ordered Mg$_{0.25}$Cd$_{0.25}$Zn$_{0.5}$Te (space group Pm) was studied in SevenNet-l3i5 (machine-learned potential), where its polycrystalline shear modulus in the Voigt-Reuss-Hill approximation equals 14.52 GPa, its Hill Young's modulus E$_H$ equals 38.70 GPa and its Poisson's ratio from the Hill-averaged bulk and shear moduli equals 0.333. NaMg$_2$AlS$_4$ (space group I$\bar{4}$2m) was studied in PET-MAD-S 1.6 (machine-learned potential), where its polycrystalline shear modulus in the Voigt-Reuss-Hill approximation equals 18.43 GPa, its Hill Young's modulus E$_H$ equals 49.41 GPa, its elastic constant C$_{11}$ equals 79.26 GPa, its elastic constant C$_{12}$ equals 40.67 GPa, its elastic constant C$_{13}$ equals 45.79 GPa and its elastic constant C$_{33}$ equals 52.27 GPa. Within DFT (PBEsol), kesterite CuAgZnSnS$_4$ is found to have a polycrystalline shear modulus in the Voigt-Reuss-Hill approximation of 24.07 GPa, a Hill Young's modulus E$_H$ of 65.06 GPa, a formation energy referenced to the I$\bar{4}$2m phases of Cu$_2$ZnSnS$_4$ and Ag$_2$ZnSnS$_4$ of 2.412 meV atom⁻¹, a Poisson's ratio from the Hill-averaged bulk and shear moduli of 0.352, a polycrystalline longitudinal sound velocity of 4.666 km s⁻¹ and a polycrystalline transverse sound velocity of 2.232 km s⁻¹. TaVGa (space group Imma) was studied in PET-OMat-S (machine-learned potential), where its polycrystalline shear modulus in the Voigt-Reuss-Hill approximation equals 87.31 GPa, its Hill Young's modulus E$_H$ equals 225.0 GPa, its Poisson's ratio from the Hill-averaged bulk and shear moduli equals 0.288, its polycrystalline longitudinal sound velocity equals 5.199 km s⁻¹, its polycrystalline transverse sound velocity equals 2.836 km s⁻¹ and its elastic Debye temperature θ$_D$ equals 378.7 K. Within PET-OMat-S (machine-learned potential), MnFe7B8 (space group Cm) is found to have a polycrystalline shear modulus in the Voigt-Reuss-Hill approximation of 146.8 GPa, a Hill Young's modulus E$_H$ of 367.7 GPa, a highest Γ-point phonon frequency of the simulation cell of 760.0 cm^-1, a formation energy referenced to the Pnma phases of MnB and FeB of 2.269 meV atom⁻¹, a Poisson's ratio from the Hill-averaged bulk and shear moduli of 0.252 and a polycrystalline longitudinal sound velocity of 8.024 km s⁻¹. YLuBi$_2$O$_8$ (space group C2) was studied in SevenNet-0 (machine-learned potential), where its polycrystalline shear modulus in the Voigt-Reuss-Hill approximation equals 50.40 GPa, its Hill Young's modulus E$_H$ equals 131.7 GPa, its Poisson's ratio from the Hill-averaged bulk and shear moduli equals 0.306, its polycrystalline longitudinal sound velocity equals 4.657 km s⁻¹, its polycrystalline transverse sound velocity equals 2.460 km s⁻¹ and its elastic Debye temperature θ$_D$ equals 344.2 K. Zr$_2$RuRh (space group Amm2) was studied in PET-OMAD-S (machine-learned potential), where its polycrystalline shear modulus in the Voigt-Reuss-Hill approximation equals 55.13 GPa, its Hill Young's modulus E$_H$ equals 149.3 GPa, its highest Γ-point phonon frequency of the simulation cell equals 233.8 cm^-1, its Poisson's ratio from the Hill-averaged bulk and shear moduli equals 0.354, its polycrystalline longitudinal sound velocity equals 5.135 km s⁻¹ and its polycrystalline transverse sound velocity equals 2.441 km s⁻¹. Within PET-MAD-S 1.6 (machine-learned potential), Ti2CuAl4 (space group R3m) is found to have a polycrystalline shear modulus in the Voigt-Reuss-Hill approximation of 29.95 GPa, a Hill Young's modulus E$_H$ of 81.35 GPa, an elastic constant C$_{11}$ of 118.3 GPa, an elastic constant C$_{12}$ of 87.21 GPa, an elastic constant C$_{13}$ of 58.82 GPa and an elastic constant C$_{33}$ of 230.2 GPa. Co2ZrGe2 (space group I4/mmm) was studied in MACE-MPA-0 (machine-learned potential), where its polycrystalline shear modulus in the Voigt-Reuss-Hill approximation equals 73.51 GPa, its Hill Young's modulus E$_H$ equals 193.8 GPa, its elastic constant C$_{11}$ equals 234.1 GPa, its elastic constant C$_{12}$ equals 119.2 GPa, its elastic constant C$_{13}$ equals 156.3 GPa and its elastic constant C$_{33}$ equals 294.9 GPa. Within HSE06 hybrid DFT, TaPtCu$_4$ (space group F$\bar{4}$3m) is found to have a polycrystalline shear modulus in the Voigt-Reuss-Hill approximation of 95.06 GPa, a Hill Young's modulus E$_H$ of 246.5 GPa, an elastic constant C$_{11}$ of 333.5 GPa, an elastic constant C$_{12}$ of 136.1 GPa, an elastic constant C$_{44}$ of 92.71 GPa and a Poisson's ratio from the Hill-averaged bulk and shear moduli of 0.296. LiCd$_2$GaTe$_4$ (space group I$\bar{4}$2m) was studied in PET-MAD-S 1.6 (machine-learned potential), where its polycrystalline shear modulus in the Voigt-Reuss-Hill approximation equals 13.66 GPa, its Hill Young's modulus E$_H$ equals 36.00 GPa, its elastic constant C$_{11}$ equals 43.87 GPa, its elastic constant C$_{12}$ equals 25.73 GPa, its elastic constant C$_{13}$ equals 28.28 GPa and its elastic constant C$_{33}$ equals 44.28 GPa. K3Na3BiSb (space group Cm) was studied in PET-OMat-S (machine-learned potential), where its polycrystalline shear modulus in the Voigt-Reuss-Hill approximation equals 6.59 GPa, its Hill Young's modulus E$_H$ equals 16.92 GPa, its highest Γ-point phonon frequency of the simulation cell equals 164.0 cm^-1, its formation energy referenced to the P3m1 phases of K$_3$Na$_3$Bi$_2$ and K$_3$Na$_3$Sb$_2$ equals 0.881 meV atom⁻¹, its Poisson's ratio from the Hill-averaged bulk and shear moduli equals 0.285 and its polycrystalline longitudinal sound velocity equals 2.772 km s⁻¹. Within PET-OMat-S (machine-learned potential), La$_3$PSe$_2$ (space group Immm) is found to have a polycrystalline shear modulus in the Voigt-Reuss-Hill approximation of 34.31 GPa, a Hill Young's modulus E$_H$ of 87.93 GPa, a Poisson's ratio from the Hill-averaged bulk and shear moduli of 0.281, a polycrystalline longitudinal sound velocity of 4.352 km s⁻¹, a polycrystalline transverse sound velocity of 2.401 km s⁻¹ and an elastic Debye temperature θ$_D$ of 261.8 K. Within PET-OMat-S (machine-learned potential), ScFeSi (space group P4/nmm) is found to have a polycrystalline shear modulus in the Voigt-Reuss-Hill approximation of 55.03 GPa, a Hill Young's modulus E$_H$ of 141.2 GPa, an elastic constant C$_{11}$ of 191.3 GPa, an elastic constant C$_{12}$ of 59.94 GPa, an elastic constant C$_{13}$ of 80.42 GPa and an elastic constant C$_{33}$ of 153.6 GPa. Within PET-OMat-S+D3(BJ) (machine-learned potential), InAl4As3Sb2 (space group Cm) is found to have a polycrystalline shear modulus in the Voigt-Reuss-Hill approximation of 31.12 GPa, a Hill Young's modulus E$_H$ of 79.84 GPa, a Poisson's ratio from the Hill-averaged bulk and shear moduli of 0.283, an empirically estimated Vickers hardness of 4.699 GPa, a polycrystalline longitudinal sound velocity of 4.839 km s⁻¹ and a polycrystalline transverse sound velocity of 2.663 km s⁻¹. Within PET-OMat-S (machine-learned potential), InGa5As3Sb3 (space group Cm) is found to have a polycrystalline shear modulus in the Voigt-Reuss-Hill approximation of 30.17 GPa, a Hill Young's modulus E$_H$ of 74.90 GPa, a Poisson's ratio from the Hill-averaged bulk and shear moduli of 0.241 and an empirically estimated Vickers hardness of 4.556 GPa.